orthorhombic BaHfSe3 (001) surface in #63, 10.4-Å-thick slab by HLE16 => conduction band minimum below the vacuum level 4.39 eV
Ca2MnO4 in Cmce, neutral O vacancy (6-fold site), 28-atom cell, from the pure elements by r²SCAN (remark: not the ground state) => formation enthalpy 4.19 eV
MgAlScCd in I4/mmm by r²SCAN => theoretical density 4.304 g/cm3, average distance from each atom to its closest neighbor 2.996 Å, a-axis lattice constant 4.411 Å, c lattice constant 16.55 Å, average distance d_avg from Mg to the 14 nearest atoms 3.238 Å, average distance d_avg from Al to the 14 nearest atoms 3.212 Å
cubic CuAlGe in #216, neutral Cu on the Ge site, relative to the pure elements, supercell of 24 atoms by r²SCAN => formation enthalpy 0.12 eV
orthorhombic SbAsTe3 in #62 by r2SCAN+D3(BJ)-ATM => formation energy from the elements -0.05 eV atom⁻¹
BaMg6Ag2 in P4/mmm by r2SCAN-L => density of states N(E) averaged over approximately EF ± 0.4 eV 0.487 states/eV per atom
Ag3Zn4Al4 in P-1 by optB88-vdW => density of states N(E) averaged over approximately EF ± 0.4 eV 0.303 states/eV per atom
NaTiS2, (11-20)-cut slab, t ≈ 10 Å, outermost Na atoms replaced with Li by r²SCAN (remark: doubtful: the cells may be in different spin or electronic states, so their differences needn't come from the stated change) => density of states N(E) averaged over approximately EF ± 0.2 eV 0.342 states/eV per atom
rock-salt YS in Fm-3m, (001) surface, 10.9 Å film by PET-OMat-S (machine-learned potential) => surface energy γ 0.48 J/m^2
monoclinic La3Pt4Zn3Cd in #8 by PET-OMAD-S (machine-learned potential) => speed of sound (shear waves, polycrystal) 1.234 km s⁻¹, elastic-constant Debye temperature TD 152.0 K
trigonal La6NiSn2 in #157, neutral missing Sn atom, relative to the pure elements, supercell of 27 atoms by r²SCAN (remark: doubtful: the cells may differ in a second way, such as a distortion that only some of them made, so their differences needn't come from the stated change) => formation enthalpy 2.96 eV
hexagonal NbSe2 in #194, Cu at the Nb position (site 2 of 2), substituted fraction x = 1/12 by r2SCAN+rVV10 => density of states N(E) averaged over approximately EF ± 0.4 eV 0.626 states/eV per atom
rhombohedral LaScP2 (10-10) surface in #166, 11.5-Å-thick slab by LDA => electron work function 3.25 eV
orthorhombic Cu4In3Sn in #25, Ga at the In position (site 2 of 3), substituted fraction x = 1/12 by PBEsol => substitutional energy 0.00 eV
Mn3N2 in I4/mmm, S substituting for N, 1 in 10 by PBEsol (remark: not the ground state; doubtful) => density of states N(E) averaged over approximately EF ± 0.4 eV 0.768 states/eV per atom, spin polarization around the Fermi energy -17.27 %, total magnetic moment per cell 25.41 μB, maximum spin magnetic moment on a single atom 2.622 μB
hexagonal MgNi2Te3 in #182 by HISS => calculated VBM–CBM gap 0.00 eV
TiNi9Sb2 in P4/mmm, neutral Ni vacancy (site 2 of 4), 48-atom cell by r²SCAN => average outward relaxation of the first-neighbor shell around the defect -0.014 Å, largest displacement magnitude among host-lattice atoms 0.074 Å
tetragonal BaYCo4P4 in #123, neutral missing Y atom, supercell of 40 atoms by HSE06 => spin polarization around the Fermi energy 5.38 %, total magnetic moment per cell 11.5 μB, maximum spin magnetic moment on a single atom 0.999 μB
Sr2GeO4 in Ama2, F substituting for O (site 1 of 3), 1 in 24 by PBEsol => total magnetic moment per cell 1 μB, maximum spin magnetic moment on a single atom 0.123 μB
tetragonal LaRuGe3 (100) surface in #107, 4.4-Å-thick slab by HSE03+SOC (remark: doubtful: it includes the strain energy of another functional's geometry) => surface energy γ 1.23 J/m^2
orthorhombic Sr3SeTe2 (001) surface in #71, 6.9-Å-thick slab by HSE06 => calculated min. direct gap 1.732 eV
monoclinic InAl4AsSb3P in #8 by r2SCAN+D3(BJ) => reciprocal of the direction-averaged inverse hole effective mass 0.298 m₀
monoclinic In5P2AsSb2 in #8, O at the P position, substituted fraction x = 1/6 by MACE-MPA-0 (machine-learned potential) => substitutional energy -1.23 eV
monoclinic In2Ga4TeS3Se2 in #8 by rev-vdW-DF2 => enthalpy of mixing ΔH_mix from the Cm end members InGa2Te2Se and InGa2S2Se 10.10 meV/atom